Formula & System & Theory & Remark & Molecular adsorption energy (negative if bound) [eV] \\
\hline
amorphous SiO2 with 4.1 OH per nm² & WF6 adsorbed, 1.45 nm² cell & rev-vdW-DF2//r2SCAN+rVV10 & not checked against measurements; one patch of a glass that a learned potential made; the slab has a lower form & -0.43 \\
amorphous Si3N4 film surface with NH2 and NH site densities of 4.3 and 4.3 nm⁻², respectively & HfCl4 adsorbed on a full inhibitor layer of butylamine (bound by BuNH2 → C4H11N*; 1.7 per nm²), less one molecule per cell,, 1.16 nm² supercell & HSE06-D3(BJ)//r2SCAN+rVV10 & not checked against measurements; one patch of a glass that a learned potential made; the slab has a lower form & -2.94 \\
clean Cu(111) & HfCl4 adsorbed on a full inhibitor layer of pyrrole (bound by pyrrole → C4H4N* + ½ H2; 4.0 per nm²), 1.48 nm² supercell & optB88-vdW//r2SCAN+rVV10 & not checked against measurements; the inhibitors move aside, over an unknown barrier & -1.12 \\
clean Ru(0001) & bis(acetylacetonato)dicarbonylruthenium adsorbed on a full inhibitor layer of aniline (bound by aniline → C6H6N* + ½ H2; 1.9 per nm²), 1.57 nm² supercell & r2SCAN+rVV10 & not checked against measurements & -2.62 \\
clean Mo(110) & MoCl5 adsorbed on a full inhibitor layer of butanal (bound by butanal → C4H7O* + ½ H2; 5.9 per nm²), 1.54 nm² supercell & rev-vdW-DF2//r2SCAN+rVV10 & not checked against measurements; it binds more strongly between the inhibitors; the adsorbed precursor is ionized, so this holds only at about one per cell & -1.33 \\
a-HfO2 with a surface OH coverage of 6.7 per nm² & pinacolborane adsorbed, 1.19 nm² supercell & ωB97M-V//r2SCAN+rVV10 & not checked against measurements; includes a surface proton's move; one patch of a glass that a learned potential made & -1.58 \\
bare TiN(100) slab & H2O adsorbed on a full inhibitor layer of 3-hexyne (bound by hexyne → C6H9* + ½ H2; 2.8 per nm²), 1.78 nm² supercell & optB88-vdW//r2SCAN+rVV10 & r2SCAN+rVV10 missed its lab check on layers' densities and losses & -1.04 \\
clean W(110) & MoCl5 adsorbed on a full inhibitor layer of trichloro(propyl)silane (bound by Si(nPr)Cl3 → SiC3H7* + 3 Cl*; 1.3 per nm²), less one molecule per cell,, 1.48 nm² supercell & r2SCAN+rVV10 & not checked against measurements; the inhibitors move aside, over an unknown barrier & -6.73 \\
a-Al2O3 with a surface OH coverage of 7.2 per nm² & isopropoxodimethylaluminium adsorbed on a full inhibitor layer of acetic acid (bound by AcOH + OH* → C2H3O2* + H2O; 5.4 per nm²), less one molecule per cell,, 1.11 nm² supercell & optB88-vdW//r2SCAN+rVV10 & not checked against measurements; one patch of a glass that a learned potential made; the reference layer relaxed to a lower form; the slab has a lower form & -1.69 \\